Simulation summary

[r²SCAN on r²SCAN+rVV10 geometries] bare, unpassivated (110) NiAl, surface Ni atom (bonded to 6 Al and 4 Ni, and to Al of the adsorbate; 0.2 Å below the adsorbate-free surface's top heavy atom; one of 2 alike) beside intact adsorbed AlMe3, adsorbed at a surface density of 1.08 × 10¹⁴ per cm²: Bader charge of Ni (ground state) = -1.61 e, Bader charge of Ni (with the core hole, counting its charge) = -0.79 e, range of the initial-state Ni 2p3/2 shifts over the like atoms (highest less lowest) = 0.13 eV
[r²SCAN on r²SCAN+rVV10 geometries] pristine (010) facet of Pnma NiSi (smallest lattice constant b), surface Ni atom (bonded to 4 Si, and to Cl of the adsorbate; 0.1 Å above the adsorbate-free surface's top heavy atom; one of 2 alike) beside intact adsorbed MoCl5, adsorbed at a surface density of 0.89 × 10¹⁴ per cm² (remark: the thin slab distorts; the surface is metastable, as it has a lower form; partly dissociated, with a bond stretched by over 18%; at best metastable, as a reacted form is lower): Bader charge of Ni (ground state) = -0.32 e, Bader charge of Ni (with the core hole, counting its charge) = 0.04 e, range of the initial-state Ni 2p3/2 shifts over the like atoms (highest less lowest) = 0.08 eV